Simulation summary

HSE06 predicts that KCoScF6 [No. 149] has a calculated least direct gap of 5.22 eV.